First-principles data

crystal; symmetry; case; theory; result
Al3GaP2As2; Amm2; +0.8% uniaxial strain along [100]; DFT (r2SCAN); calculated smallest valence-to-conduction band gap at the same k-point 1.752 eV
LiTaPtZn; F-43m; -; PET-OMat-S (machine-learned potential); minimum optical phonon frequency ω_min at the Γ point (imaginary modes negative) 155.3 cm⁻¹